Simulation summary

formula, symmetry, case, functional, remark, result
Mg4SiGe3P2As6, "P1, triclinic", -0.75% uniaxial strain along [001], r²SCAN, -, longest distance from As to its first shell of neighbours 2.627 Å; mean transverse strain 0.253 %
In7GaP2As6, Pmm2, +1% biaxial strain in the (001) plane, r²SCAN, -, longest distance from As to its first shell of neighbours 2.668 Å; strain normal to the (001) plane -1.074 %
InAl3P2SbAs, "Cm, monoclinic", -2% biaxial strain in the (100) plane, HSE06, -, longest distance from As to its first shell of neighbours 2.479 Å; strain normal to the (100) plane 1.069 %
InGa6As5Bi2, "Imm2, orthorhombic", -, r²SCAN, -, longest distance from As to its first shell of neighbours 2.626 Å
KLaAs, "Imm2, orthorhombic", -, r²SCAN, -, longest distance from As to its first shell of neighbours 3.504 Å
ordered AlP0.5As0.5, "Pmn21, orthorhombic", -, PBEsol, -, longest distance from As to its first shell of neighbours 2.468 Å
MoAs2, "Cmc21, orthorhombic", at 12 GPa, r²SCAN, -, longest distance from As to its first shell of neighbours 2.553 Å; change in volume -6.594 %
B4BiAsSb2, "Amm2, orthorhombic", +1.6% biaxial strain in the (001) plane, HSE06, -, longest distance from As to its first shell of neighbours 2.217 Å; strain normal to the (001) plane -0.945 %
WAs2, "C2/m, monoclinic", +1.2% biaxial strain in the (100) plane, r²SCAN, -, longest distance from As to its first shell of neighbours 2.969 Å; strain normal to the (100) plane -0.791 %
Al8N2P4SbAs, Fmm2, +1.5% uniaxial strain along [001], r²SCAN, -, longest distance from As to its first shell of neighbours 2.424 Å; mean transverse strain -0.456 %
La3Y3P2As4, C2, +1.5% uniaxial strain along [010], r²SCAN, -, longest distance from As to its first shell of neighbours 3.074 Å; mean transverse strain -0.380 %
In3Al2As2Sb3, "Cm, monoclinic", +1% biaxial strain in the (001) plane, HSE06, -, longest distance from As to its first shell of neighbours 2.682 Å; strain normal to the (001) plane -0.826 %
Cu3As2O8, P-1, -2.25% uniaxial strain along [100], HSE06, not the ground state, longest distance from As to its first shell of neighbours 1.716 Å; mean transverse strain 0.774 %
In3GaAl4SbAs7, Pm, +3.6% biaxial strain in the (100) plane, HSE06, -, longest distance from As to its first shell of neighbours 2.670 Å; strain normal to the (100) plane -2.752 %